Pb2Sn6Se7S (Cm), -2% biaxial strain in the (010) plane
functional: HSE06
calculated smallest direct gap: 1.009 eV

PbSr3S4 (P4/mmm)
functional: r2SCAN
remark: without LO-TO splitting
highest zone-center phonon: 243 cm-1

ZnCu2I4 (Fmm2)
functional: r2SCAN
formation energy: -0.56 eV/atom

In5Te6 (C2/m), -1.5% (010) biaxial strain
functional: HSE06
calculated band gap: 0.00 eV

Al2Cs2Se3S (Pm)
functional: r2SCAN
volume: 37.6 Å³/atom

In4N3P (R3m)
functional: r2SCAN
volume: 17.8 Å³/atom

Rb2AsGeH (P2_1/m)
functional: PET-MAD-S 1.6 (machine-learned potential)
volume: 28.4 Å³/atom

LiAlSnSe4 (I-4)
functional: r2SCAN
formation energy: -0.89 eV/atom